| Compound | Space group | System | Theory | Remark | Result |
|---|---|---|---|---|---|
| ordered Hf0.25Zr0.75O2 | P1, no. 1 | +3% strain along the [001] axis, no transverse cell relaxation | HSE06@PBE | - | calculated electronic band gap 5.72 eV |
| tetragonal TiPbO3 | - | under uniaxial strain of -1.6% in the [110] direction | HSEsol | - | calculated electronic band gap 2.88 eV |
| Zn2CuO3 | P3m1, no. 156 | - | GGA-PBE | - | average DOS within approximately ±0.2 eV of the Fermi level 0.533 states/eV per atom |
| TiSiN2O | Cc, no. 9 | -1.2% isotropic strain within the (001) plane | GGA-PBEsol | without LO-TO splitting | highest optical phonon frequency at Γ 962 1/cm |